Formula; Symmetry; System; Functional; Remark; Result
aluminum antimonide (AlSb); -; Fe_Al defect, at the chemical-potential limit giving the lowest formation energy, Δμ(Fe) = -0.1 eV, Δμ(Al) = -0.48 eV (elemental references); r2SCAN+rVV10 with HSE06 band edges; "the defect may not keep this charge in a larger cell; not checked against measurements"; formation energy in the +1 charge state with the Fermi level at the valence band maximum 1.54 eV
4H-silicon carbide; -; Y_Si defect, 2a site, 4-fold coordinated by C, average neighbour distance 1.88 Å, at the chemical potentials giving the lowest formation energy, μ_Y = -1.23 eV and μ_Si = -0.58 eV referenced to the elements; r2SCAN with HSE06 band edges; "not converged with the cell's size; not checked against measurements"; "formation energy in the +1 charge state with the Fermi level at the valence band maximum 4.28 eV; formation energy in the 0 charge state with the Fermi level at the valence band maximum 4.73 eV; formation energy in the -1 charge state with the Fermi level at the valence band maximum 5.71 eV; midgap formation energy 4.15 eV"
2H-MoS2; P63/mmc; Al on Mo's site, in the growth that favours it most, with chemical potentials relative to the elements of -3.15 eV for Al and -2.97 eV for Mo; r2SCAN+rVV10 with HSE06 band edges; "a lower state may be missing; not checked against measurements"; "formation energy in the -2 charge state with the Fermi level at the valence band maximum 4.66 eV; formation energy in the -3 charge state with the Fermi level at the valence band maximum 6.08 eV"
tetragonal ordered Ge0.25Si0.75; P-4m2, #115; Mn_Si defect, at the 2g position of the ordered alloy, a site surrounded by 2 Si and 2 Ge atoms at 2.38 Å on average, under growth where the defect forms most readily, with Mn and Si chemical potentials of -0.83 and 0 eV relative to their elemental values; r2SCAN with HSE06 band edges; "the defect may not keep this charge in a larger cell; not checked against measurements"; formation energy in the -2 charge state with the Fermi level at the valence band maximum 4.60 eV
zinc-blende Ge0.5Si0.5; -; Er_Si defect, for atomic reservoirs at Δμ(Er) = 0 eV and Δμ(Si) = 0 eV, zero being the pure element; r2SCAN with HSE06 band edges; "not converged with the cell's size; the guest's 4f shell is frozen; not checked against measurements"; "formation energy in the +1 charge state with the Fermi level at the valence band maximum 1.57 eV; formation energy in the 0 charge state with the Fermi level at the valence band maximum 1.84 eV"
monoclinic tungsten(VI) oxide (WO3); P21/c, #14; Cl_O defect, Wyckoff site 4e with 2 W neighbors at an average distance of 1.97 Å, under the growth conditions most favorable to the defect, Δμ_Cl = -1.2 eV and Δμ_O = -2.3 eV relative to the elemental phases; r2SCAN with HSE06 band edges + a hydrogenic model with r2SCAN's band mass; "not converged with the cell's size; not checked against measurements"; formation energy in the 0 charge state with the Fermi level at the valence band maximum 1.46 eV
α-germanium telluride; -; C_i defect, optimal growth conditions for doping, C at 0 eV on a chemical-potential scale where the pure element is 0; r2SCAN+rVV10 with HSE06 band edges + a hydrogenic model with r2SCAN's band mass; "a lower state may be missing; not checked against measurements"; "formation energy in the 0 charge state with the Fermi level at the valence band maximum 3.57 eV; formation energy in the -1 charge state with the Fermi level at the valence band maximum 3.57 eV"
sapphire (aluminum oxide); -; Cl_O defect, at the chemical-potential limit giving the lowest formation energy, Δμ(Cl) = -2.38 eV, Δμ(O) = -5.51 eV (elemental references); r2SCAN with HSE06 band edges; "not converged with the cell's size; not checked against measurements"; "formation energy in the +1 charge state with the Fermi level at the valence band maximum -0.95 eV; formation energy in the -1 charge state with the Fermi level at the valence band maximum 14.98 eV; midgap formation energy 3.11 eV"
tetragonal PTO; -; As_i defect, optimal growth conditions for doping, As at 0 eV on a chemical-potential scale where the pure element is 0; r2SCAN with HSE06 band edges; "a lower state may be missing; an unsure finite-size correction; not checked against measurements"; "formation energy in the +5 charge state with the Fermi level at the valence band maximum -2.93 eV; formation energy in the +4 charge state with the Fermi level at the valence band maximum -2.05 eV"
α-tin monoxide; -; N_O defect, at the chemical-potential limit giving the lowest formation energy, Δμ(N) = -1.03 eV, Δμ(O) = -2.93 eV (elemental references); r2SCAN+rVV10 with HSE06 band edges + a hydrogenic model with r2SCAN's band mass; "an unsure finite-size correction; not checked against measurements"; formation energy in the 0 charge state with the Fermi level at the valence band maximum 1.41 eV
beta-molybdenum disilicide; P6222, #180; Co_i defect, optimal growth conditions for doping, Co at -0.5 eV on a chemical-potential scale where the pure element is 0; r2SCAN with HSE06 band edges + a hydrogenic model with r2SCAN's band mass; "an unsure finite-size correction; a lower state may be missing; not checked against measurements"; formation energy in the 0 charge state with the Fermi level at the valence band maximum 2.79 eV
monoclinic ordered Sc0.125Al0.875N; Cm, #8; P_N defect, ordered alloy, 2a site coordinated by 4 Al at an average distance of 1.94 Å, under the growth conditions most favorable for this defect, Δμ_P = -2.08 eV and Δμ_N = -3.05 eV relative to the elemental phases; r2SCAN with HSE06 band edges; "an unsure finite-size correction; the host itself is unstable; the chemical potentials are unsure; not checked against measurements"; formation energy in the +6 charge state with the Fermi level at the valence band maximum -2.29 eV